{"compound": "GeSi4", "space_group": "#88", "system": "antimony incorporated on the germanium sublattice, site fraction 1/8", "method": "OFR2", "remark": "doubtful: it includes the strain energy of another functional's geometry", "substitution energy [eV]": 1.01}
{"compound": "metacinnabar (HgS)", "system": "gallium incorporated on the mercury sublattice, site fraction 1/27", "method": "PET-OMat-S (machine-learned potential)", "substitution energy [eV]": -1.36}
{"compound": "Cd2GeAs4", "space_group": "#62", "system": "lithium incorporated on the cadmium sublattice, site fraction 1/8", "method": "SevenNet-l3i5 (machine-learned potential)", "substitution energy [eV]": -0.74}
{"compound": "Ba5Bi2OTe", "space_group": "#123", "system": "phosphorus incorporated on the tellurium sublattice, site fraction 1/4", "method": "DFT-HSE06", "remark": "doubtful: it includes the strain energy of another functional's geometry", "substitution energy [eV]": 2.35}
{"compound": "Hf5Ti2C7", "space_group": "C2/m", "system": "Si substituting for C (site 2 of 4), 1 in 21", "method": "r²SCAN+SOC", "remark": "doubtful: it includes the strain energy of another functional's geometry", "substitution energy [eV]": 3.56}
{"compound": "Ta2PdS6", "space_group": "#12", "system": "iridium incorporated on the tantalum sublattice, site fraction 1/6", "method": "DFT (LDA)", "remark": "doubtful: it includes the strain energy of another functional's geometry", "substitution energy [eV]": 3.74}
{"compound": "Ge2AlTaO6", "system": "Bi substituting for Ge in a sheet, 1 in 6", "method": "DFT-PBEsol", "substitution energy [eV]": 2.02}
{"compound": "Sr2SiS4", "space_group": "P21/m", "system": "I substituting for S (site 2 of 3), 1 in 16", "method": "DFT-HSE06", "substitution energy [eV]": 1.74}